Simulation summary

When the reaction O-H* + SiMe(NMe2)3 → O-SiMe(NMe2)2* + HNMe2 (SiMe(NMe2)3 = tris(dimethylamino)(methyl)silane) on amorphous SiO2 with 4.1 OH per nm² (1.45 nm² cell) is calculated with rev-vdW-DF2//r²SCAN+rVV10 (remark: r2SCAN+rVV10 missed its lab check on barriers; one patch of a glass that a learned potential made; the slab has a lower form), the activation barrier (from the adsorbed state) is 0.76 eV, the transition-state energy (relative to the separated reactants) is -0.43 eV and the largest barrier from a minimum on the path itself is 0.97 eV.
When a hydroxyl's O at an O vacancy holding two H (charge +2) in In-Zn-O in the amorphous phase (In:Zn at. ratio 1:1) is calculated with HSE06 ΔSCF on r²SCAN geometries (remark: a learned potential made the glass; some sites aren't minima in HSE06), the scatter (1σ) of the core-level O 1s binding-energy shift (over 4 sites) is 0.27 eV.
We ran r²SCAN+rVV10 on the reaction H* + H* → H2(g) (recombinative desorption) at two neighbouring rebonded atoms at a step's foot (Ge-H and Ge-H) on H-terminated Si(001)-(2×1) with rebonded SB steps (4.73 nm² slab cell) and found that its zero-point correction to the activation barrier is -0.07 eV and its zero-point correction to the reaction energy (to the separated products) is -0.14 eV.
When an In atom (bonded to 7 O; to 6 O without the defect; 2.79 Å from the defect) at interstitial H (charge -1; as a hydroxyl; nearest metals In at 2.4 Å, In at 2.5 Å, In at 2.6 Å, In at 2.8 Å and In at 3.1 Å) in amorphous In2O3 is calculated with DFT (r2SCAN) (remark: not checked against measurements; a learned potential made the glass; the structure isn't a minimum in HSE06; metals trap two of the electrons, and in HSE06 such forms are almost never as stable as charge +1; includes a lasting rearrangement of the glass; without the cell's charged background, about 0.2 eV higher per unit of positive charge; with the core hole its sign may differ), the initial-state In 1s binding-energy shift (relative to its element's mean in the defect-free film) is 0.54 eV and the initial-state In 1s binding-energy shift (relative to the same atom without the defect) is 0.20 eV.
We ran ωB97X-D3(BJ) on gaseous MoF5(SMe)⁻ (doublet, anion of: pentafluoro(methanethiolato)molybdenum) and found that its shortest Mo-F distance (center to ligand) is 1.877 Å, its longest Mo-F distance (center to ligand) is 1.925 Å, its Mo-S distance is 2.349 Å, its smallest F-Mo-F angle is 89 degrees, its largest F-Mo-F angle is 178 degrees and its smallest F-Mo-S angle is 90 degrees.
When wurtzite GaN with Ca on 25% of the cation sites and Zr on 25% of the cation sites (stress-free, one quasi-random Ga24Ca12Zr12N48 cell, single domain) is calculated with DFT (LDA) (remark: not checked against measurements), the elastic constant C11 is 214 GPa, the elastic constant C12 is 130 GPa, the elastic constant C13 is 112 GPa, the elastic constant C33 is 131 GPa and the elastic constant C44 is 61 GPa.
When the surface reaction Mo(NH2)Br(ads) → MoBr(ads) + NH2(ads) on Mo/N-terminated β-Mo2N(001) is calculated with r²SCAN+rVV10//rev-vdW-DF2 (remark: the same calculation in rev-vdW-DF2 missed its lab check; the program warned about an electronic state), the activation barrier from the adsorbed reactant is 1.16 eV.
We ran RPBE//rev-vdW-DF2 on Ni(CH3NC(CH3)NCH2) adsorbed on Ni-terminated δ-Ni2Si(100) (axes b < a < c) (remark: the same calculation in rev-vdW-DF2 missed its lab check) and found that its formation energy (against Ni(s), CH4(g), NH3(g) and H2(g)) is 5.30 eV.
We ran rev-vdW-DF2//r²SCAN+rVV10 on an inhibitor layer of (diethylamino)trimethylsilane (bound by SiMe3(NEt2) → SiC7H18N* + ½ H2) on bare copper(111) (lateral cell area: 1.48 nm²) (remark: r2SCAN+rVV10 missed its lab check on layers' densities and losses; the full layer is unfavourable at 200 °C and 100 Pa; this layer may not form) and found that its saturation coverage (until sites run out or further molecules gain over 0.5 eV less than the first) is 1.3 molecules per nm².
When substitutional Cl on one Si site 3.1 Å below the Si-terminated C54-TiSi2(111) surface (indexed with a < b < c) is calculated with RPBE on rescaled rev-vdW-DF2 geometries (remark: the same calculation in rev-vdW-DF2 missed its lab check on pure metals; the clean surface is partly reconstructed), the substitution energy (Cl taken from gaseous HCl minus ½ H2, Si returned to solid Si) is 2.64 eV and the segregation energy (from the like site 4.4 Å deep, negative if this site is favored) is -0.04 eV.
We ran r²SCAN+rVV10 on the 180° domain wall on the (21-30) plane in wurtzite Al0.704Sc0.296N (kinked IDB*, kink spacing 2½ cells, migrating by kink motion, single random configuration of 216 sites) and found that its mean bond length of Al (inside a domain) is 1.910 Å, its mean bond length of Sc (inside a domain) is 2.070 Å, its mean bond length of Al (at the wall) is 1.910 Å and its mean bond length of Sc (at the wall) is 2.061 Å.
When the recoil ejection of SiF2 from the surface of (100) face of silicon, 2×1 reconstructed and covered with one hydrogen per dimer atom, after gaining 1.7 HF units per square nanometer (1.18 nm² cell, 0 K, initial velocity along the outward normal given to the whole SiF2 unit, which is anchored by 2 Si-Si bonds and whose Si sits 1.38 Å below the top atom) is calculated with DFT (r2SCAN), the mean length of its Si-Si bonds to the surface (before the kick) is 2.34 Å, the mean Si-F bond length within the group (before the kick) is 1.60 Å and the total Bader charge of the group (before the kick) is -0.30 e.
We ran TASK on r²SCAN geometries on 4H-SiC (P63mc) with P on 2.78% of the Si sites (1.3×10²¹ cm⁻³) (periodic array of neutral dopants, site beside 4 C (quasi-cubic), at the undoped r2SCAN lattice, site symmetry 3m, no spin-orbit coupling) (remark: not checked against measurements; another form is close in energy, and other methods may prefer it) and found that its Fermi level above the conduction band edge (undoped host with as many electrons in jellium) is 0.433 eV.
When an isolated pair of neutral Ga and W atoms (lowest electronic state found, relative to the separate atoms) is calculated with scalar-relativistic CCSD(T) (remark: not checked against measurements), the interaction energy (0.9 Å apart) is 273.0 eV.
We ran HSE06+rVV10 on r²SCAN+rVV10 geometries on one Ta adatom on free-standing monolayer 1H-MoS2 with a 21.8° pentagon-heptagon tilt boundary containing Mo-Mo bonds (remark: not checked against measurements; leaving the opening costs more) and found that its barrier to pass through the sheet from where it lands is 0.81 eV and its barrier to pass through the sheet from its deepest site is 1.24 eV.
We ran B2GP-PLYP-D3(BJ)//ωB97X-D3(BJ) on gaseous Ru(NH2)3 (name: triamidoruthenium) (remark: not checked against measurements) and found that its vertical ionization energy is 7.76 eV, its vertical electron affinity is 0.75 eV, its adiabatic electron affinity is 0.83 eV and its anion vertical detachment energy is 0.75 eV.
We ran DFT (r2SCAN) on an O atom (neighbours Ga at 1.88 Å (which has 4 O), In at 2.04 Å (4 O), In at 2.07 Å (5 O); 2.35 Å from the defect) at an O vacancy (charge +2; the missing O was bonded to 2 In and 1 Ga; nearest metals In at 2.1 Å, In at 2.5 Å, Ga at 2.6 Å, Ga at 3.2 Å and Zn at 3.6 Å) in amorphous InGaZnO4 of low density (5.53 g/cm³) (remark: not checked against measurements; a learned potential made the glass; includes a lasting rearrangement of the glass; without the cell's charged background, about 0.2 eV higher per unit of positive charge; with the core hole its sign may differ) and found that its initial-state O 1s binding-energy shift (relative to its element's mean in the defect-free film) is 0.65 eV and its initial-state O 1s binding-energy shift (relative to the same atom without the defect) is 0.68 eV.
We ran ωB97M-V without VV10//ωB97X-D3(BJ) on gaseous Zn(NHMe) (name: (methylamido)zinc) and found that its dipole moment is 0.65 D.
When wurtzite AlN (stress-free, single domain) is calculated with DFT (LDA), the elastic constant C11 is 396 GPa, the elastic constant C12 is 144 GPa, the elastic constant C13 is 112 GPa, the elastic constant C33 is 371 GPa and the elastic constant C44 is 116 GPa.
When CH2C* → CH2* + C* on Al/Rh-terminated RhAl(110) is calculated with rev-vdW-DF2 (remark: not checked against measurements), the reaction energy (each species adsorbed separately) is 1.48 eV.
When the Σ13 (111) twist grain boundary in fcc Rh is calculated with r²SCAN + Landauer transport (remark: this method missed its lab check), the specific resistance is 0.294 fΩ m², the mean electron reflection probability is 39.3 % and the Landauer conductance per area is 1.340 ×10¹⁵ S/m².
We ran DD-RSH-CAM on a La dopant on an Al site (LaAl) in corundum (Al2O3) and found that its distance from the La atom to its nearest neighbour, O (charge 0) is 2.12 Å and its displacement of the La atom from the lattice site (charge 0) is 0.54 Å.
When a F interstitial defect (F_i) in Ni3Si in Pm-3m (HF and H2 partial pressures of 1 bar each, compound formation neglected) is calculated with DFT (r2SCAN) (remark: not checked against measurements), the log10 of the solubility in F atoms per host atom (100 °C) is -65.4, the log10 of the solubility in F atoms per host atom (400 °C) is -38.3 and the log10 of the solubility in F atoms per host atom (800 °C) is -25.7.
We ran DFT (r2SCAN) on interstitial H near the interface of Si3N4 on Si(001) (1.3 Å into the amorphous Si3N4 from interface 2, bonded to 1 N at charge +1, bonded to 1 Si at charge -1) (remark: one site in one model; one charge is only metastable; a lower state of another sort isn't counted; the defect moves or rebonds away from this site; the same calculation in HSE06 missed its lab check) and found that its transition level above valence band of Si (+1/0) is 2.40 eV.
When the gas-phase dissociative ionization e⁻ + ZnMe(dmp) → ZnMe + dmp⁺ (rearranged) + 2 e⁻ (dmp: 3-dimethylaminopropyl) is calculated with r²SCAN-D4//ωB97X-D3(BJ) (remark: not checked against measurements), the thermochemical threshold energy at 0 K is 8.24 eV.
We ran scalar-relativistic r²SCAN on an isolated neutral Rb–Hf atom pair (lowest electronic state found, interaction energy divided by the bare nuclear Coulomb repulsion) (remark: not checked against measurements; lacks spin-orbit coupling, which matters here) and found that its screening function (3 Å apart) is -1.89e-05.
When the reaction Mo(C6H6)2 → C12H11Mo* + H* (by C-H scission) at a full inhibitor layer of acetic acid (bound by AcOH → C2H3O* + O* + ½ H2; 3.9 per nm²) on bare Mo(110) (1.54 nm² cell, gas at 10 Pa) is calculated with transition-state theory on rev-vdW-DF2//r²SCAN+rVV10 (remark: not checked against measurements; the top may be a constrained point on the way into the layer; with estimated vibrations), the Arrhenius activation energy of the reaction from the adsorbed state (250 °C) is 2.30 eV, the log10 of the rate constant of the reaction from the adsorbed state in s⁻¹ (250 °C) is -10.4 and the log10 of the reverse rate constant in s⁻¹ (250 °C) is 8.0.
When the reaction Si-C + H2 → Si-H + H-C of one molecule with one Si-C bond in hydrogenated amorphous silicon carbonitride (a-SiCN:H, 39 at.% H, Si36N22C28H54 cell) (lowest of all such bonds tested) is calculated with r²SCAN on r²SCAN+rVV10 geometries (remark: the same calculation in r2SCAN+rVV10 missed its lab check on reaction energies; the glass is a bond-switching model), the reaction energy (from the free gas and the empty glass, negative if favourable) is -1.06 eV.
We ran r²SCAN-D4//ωB97X-D3(BJ) on the dissociative attachment process e + YOBr → O + YBr⁻ in the gas phase (remark: not checked against measurements) and found that its thermochemical threshold energy at 0 K is 6.12 eV.
When gas-phase negative ion formation via e⁻ + Zr(O)H → ZrO + H⁻ is calculated with ωB97M-V//ωB97X-D3(BJ) (remark: not checked against measurements; a ground state's spin is unsure; spin-contaminated), the thermochemical threshold energy at 0 K is 2.00 eV.
When amorphous indium zinc oxide (In:Zn = 1:5 in atomic ratio) with interstitial hydrogen (in charge state +1, bonded as H–O(Zn)2(In) with O–Zn 2.01, 2.14 Å and O–In 2.49 Å, next O 2.27 Å from H) is calculated with DFT (r2SCAN) (remark: a learned potential made the glass; this method's wavenumbers just missed their lab check), the harmonic O-H stretch wavenumber is 3569 cm-1, the O-H bond length is 0.976 Å and the Bader charge of H is 0.57 e.
We ran HISS on a Rh interstitial defect (Rh_i) in 4H-SiC in P63mc (total magnetization (μB): 2 for q = +1, 1 for q = 0, metastable minimum for q = 0) (remark: the spin is unsure; the carrier changes its orbital on the way; one vibration describes it poorly; such barriers missed their lab check, and real ones can be far lower) and found that its Marcus capture barrier (electron capture at charge +1) is 0.09 eV.